DFT results

polar orthorhombic Hf₀.₅Zr₀.₅O₂ (space group 29) with cation-site Yb at 6.25% and compensating O vacancies on 1.56% of the O sublattice, stress-free, one quasi-random Hf15Zr15Yb2O63 cell, uniform polarization reversal with oxygen crossing the cation planes, through Pbcm by LDA (remark: not checked against measurements) -> energy barrier for polarization reversal 149.2 meV per formula unit, ΔE between final and initial polarization states, E_final − E_initial, with dopants kept on their original sites 2.8 meV per formula unit, ½ΔP on switching, c-axis component 66.3 μC/cm2
ZrO₂:(Y,Ta) in the polar Pca2₁ phase, on 3.12% and 3.12% of cation sites respectively, stress-free, one quasi-random Zr30YTaO64 cell, lowest unconstrained path found for polarization reversal in 32 formula units by PBEsol (remark: not checked against measurements) -> energy barrier for polarization reversal 33.1 meV per formula unit
polar orthorhombic (Pca21) ZrO2 with Ti on 6.25% of the cation sites, (111) film at +1% biaxial strain, one quasi-random Zr30Ti2O64 cell, uniform polarization reversal with oxygen crossing the cation planes, through Pbcm by LDA (remark: not checked against measurements) -> energy barrier for polarization reversal 132.1 meV per formula unit, ΔE between final and initial polarization states, E_final − E_initial, with dopants kept on their original sites 1.9 meV per formula unit, ½ΔP on switching, c-axis component 68.7 μC/cm2
Ce-substituted Pca2₁ Hf₀.₅Zr₀.₅O₂, 6.25% of cation sites, (111) film at +3% biaxial strain, one quasi-random Hf15Zr15Ce2O64 cell, uniform polarization reversal through the tetragonal structure by r2SCAN (remark: not checked against measurements; the tetragonal structure is no minimum here, so the path may pass by others) -> energy barrier for polarization reversal 17.2 meV per formula unit, ΔE between final and initial polarization states, E_final − E_initial, with dopants kept on their original sites -9.6 meV per formula unit, ½ΔP on switching, c-axis component 37.0 μC/cm2
wurtzite AlN with Gd on 16.7% of the cation sites, (0001) film at +1% biaxial strain, one quasi-random Al40Gd8N48 cell, lowest unconstrained path found for polarization reversal in 48 formula units by LDA (remark: not checked against measurements) -> energy barrier for polarization reversal 63.5 meV per formula unit
C-substituted Pca2₁ Hf₀.₅Zr₀.₅O₂, 3.12% of cation sites, stress-free, one quasi-random Zr16Hf15CO64 cell, uniform polarization reversal with the polar and spacer layers swapping roles by LDA (remark: not checked against measurements) -> energy barrier for polarization reversal 83.4 meV per formula unit, ΔE between final and initial polarization states, E_final − E_initial, with dopants kept on their original sites 64.4 meV per formula unit, ½ΔP on switching, c-axis component 50.2 μC/cm2
polar orthorhombic ZrO₂ (space group 29) with cation-site Al at 6.25% and compensating O vacancies on 1.56% of the O sublattice, (001) film at 0% biaxial strain, one quasi-random Zr30Al2O63 cell, uniform polarization reversal with the polar and spacer layers swapping roles by r2SCAN (remark: not checked against measurements) -> energy barrier for polarization reversal 21.3 meV per formula unit, ΔE between final and initial polarization states, E_final − E_initial, with dopants kept on their original sites 18.2 meV per formula unit, ½ΔP on switching, c-axis component 37.1 μC/cm2
wurtzite Al0.75Sc0.25N with B on 8.33% of the cation sites, (0001) film at -1% biaxial strain, one quasi-random Al32Sc12B4N48 cell, uniform polarization reversal through the layered hexagonal structure by r2SCAN (remark: not checked against measurements) -> energy barrier for polarization reversal 265.6 meV per formula unit, ΔE between final and initial polarization states, E_final − E_initial, with dopants kept on their original sites 11.4 meV per formula unit